Task: estimate the r2SCAN+rVV10 result for Ba$_{4}$Pd$_{2}$CuZn (space group P$\bar{6}$m2, no. 187).
Answer: G 7.2 GPa, modulus of elasticity in tension 19.3 GPa, Poisson ratio (ν) 0.33, crystallographic density D$_{x}$ 5.08 g cm⁻³, inverse volume compressibility 17.6 GPa and universal elastic anisotropy (A$_{U}$) 2.4

Q: What does r2SCAN meta-GGA give for La7Ag2Te2 (space group Imm2)?
A: The mean La Bader volume is 30.8 Å3, the mean Ag Bader volume is 36.3 Å3 and the mean Te Bader volume is 41.4 Å3.

Task: estimate the r2SCAN meta-GGA result for La$_{2}$Cu$_{4}$ZnGa$_{3}$ (space group P$\bar{4}$m2, no. 115).
Answer: G 27.5 GPa, modulus of elasticity in tension 75.0 GPa, Poisson ratio (ν) 0.36, crystallographic density D$_{x}$ 7.33 g cm⁻³, inverse volume compressibility 90.6 GPa and universal elastic anisotropy (A$_{U}$) 1.0

Task: estimate the r2SCAN meta-GGA result for Sr$_{2}$Pd$_{2}$Ga (space group Immm, no. 71).
Answer: shortest Pd–Ga bond length 2.58 Å and shortest Sr–Pd bond length 3.22 Å

Q: What does r2SCAN shifted to the HSE06 gap give for CsBaInF$_{6}$ (space group Imma, no. 74)?
A: The direct-transition absorption onset at α = 1 × 10⁴ cm⁻¹ is 7.69 eV, the computed absorption onset energy minus bandgap is 1.03 eV, the direct-transition absorption onset at α = 10 × 10⁴ cm⁻¹ is 8.15 eV, the absorption coefficient at 589 nm from direct transitions is 0.00 per μm and the ideal PCE at 0.5 μm absorber thickness (direct transitions only) is 0.0 %.

Task: estimate the r2SCAN meta-GGA result for BaLa$_{2}$MgCo (space group P4/mmm, no. 123).
Answer: 3d-projected electron count per Co site in the occupied bands 8.0 and occupied Co 3d band center relative to the Fermi level -1.71 eV

Q: What does r2SCAN meta-GGA give for Nb4CoSi (space group P4/mcc)?
A: The C$_{11}$ is 331 GPa, the C$_{12}$ is 139 GPa, the C$_{13}$ is 127 GPa, the C$_{33}$ is 350 GPa, the C$_{44}$ is 112 GPa and the C$_{66}$ is 112 GPa.

Task: estimate the r2SCAN+rVV10 result for Rb2Te2 (space group P-62m).
Answer: C$_{11}$ 23.5 GPa, C$_{12}$ 13.9 GPa, C$_{13}$ 8.0 GPa, C$_{33}$ 21.2 GPa and C$_{44}$ 8.3 GPa